Within DFT (PBEsol), a Zr-site vacancy (V_Zr) in zirconium monosilicide (Cmcm) (remark: the same calculation in r2SCAN missed its lab check on diffusion in compounds; a lower path may exist) is found to have an a-axis diffusion barrier of 3.37 eV, a sum of defect formation energy and migration barrier along a, stoichiometric crystal at 300 °C of 5.81 eV, an Em along b of 4.82 eV, an activation energy for diffusion along b (formation + migration), stoichiometric crystal at 300 °C of 7.26 eV, a migration energy Em (∥ c) of 3.37 eV and a c-axis diffusion activation energy Q, E_f + Em, stoichiometric composition at 300 °C of 5.81 eV.
Within PW6B95-D3(BJ)//ωB97X-D3(BJ), the product complex that precedes separation into MoOBr₂ and Si(O)(OSiH₃)₃ in the vapor-phase MoO₂Br₂ + Si(OSiH₃)₃ reaction (doublet; second reactant: a molecular model of an E′ centre, which is a threefold Si with an unpaired electron; surface modeled: silica) (remark: not checked against measurements) is found to have a ΔH(298 K) relative to separated reactants of -332.0 kJ mol⁻¹.